Simulation summary

When La5Ni2Cu5 (C2/m) is calculated with r2SCAN, the ρλ product along the least favorable axis is 25.9 ×10⁻¹⁶ Ω m².
When tetragonal EuPdSi₃ (I4mm, #107) is calculated with r2SCAN, the ρλ product along the least favorable axis is 22.5 ×10⁻¹⁶ Ω m².
When triclinic Rh₃BSb (P1̄, #2) is calculated with r2SCAN, the ρλ product along the least favorable axis is 40.9 ×10⁻¹⁶ Ω m².
We ran r2SCAN on trigonal Li₂ZrP₂ (P3̄m1, #164) and found that its ρλ product along the least favorable axis is 858 ×10⁻¹⁶ Ω m².
When LaNb4O6 (P4/mmm) is calculated with r2SCAN, the ρλ product along the least favorable axis is 37.7 ×10⁻¹⁶ Ω m².
We ran r2SCAN on rhombohedral YPd₄CuAl₂ (R3̄m, #166) and found that its ρλ product along the least favorable axis is 14.2 ×10⁻¹⁶ Ω m².
When orthorhombic Ba₃In₄Sn₄ (Immm, #71) is calculated with r2SCAN, the ρλ product along the least favorable axis is 48.2 ×10⁻¹⁶ Ω m².
When monoclinic Sc₂Zr₃NbN₆ (C2/m, #12) is calculated with r2SCAN, the ρλ product along the least favorable axis is 21.4 ×10⁻¹⁶ Ω m².
We ran r2SCAN on monoclinic W₄Cr₂Al₃C₃ (C2/c, #15) and found that its ρλ product along the least favorable axis is 36.0 ×10⁻¹⁶ Ω m² and its spin polarisation of the current is -46 %.
When monoclinic TiW₃P₄ (Pm, #6) is calculated with r2SCAN, the ρλ product along the least favorable axis is 23.7 ×10⁻¹⁶ Ω m².
When Cr8N (P42/mnm) is calculated with r2SCAN, the ρλ product along the least favorable axis is 42.9 ×10⁻¹⁶ Ω m².
When hexagonal TiTa₄S₈ (P6₃/mmc, #194) is calculated with r2SCAN, the ρλ product along the least favorable axis is 99.7 ×10⁻¹⁶ Ω m².
We ran r2SCAN on hexagonal BaAg₆Sn₄ (P6̄m2, #187) and found that its ρλ product along the least favorable axis is 19.6 ×10⁻¹⁶ Ω m².
When hexagonal La₇Y₂ (P6̄2m, #189) is calculated with r2SCAN, the ρλ product along the least favorable axis is 42.7 ×10⁻¹⁶ Ω m² and the spin polarisation of the current is 13 %.
We ran r2SCAN on tetragonal Sc₅InSi₂ (I4/mcm, #140) and found that its ρλ product along the least favorable axis is 44.1 ×10⁻¹⁶ Ω m² and its spin polarisation of the current is -12 %.
When rhombohedral La₃Ir₇Ga₂ (R3̄m, #166) is calculated with r2SCAN, the ρλ product along the least favorable axis is 31.3 ×10⁻¹⁶ Ω m².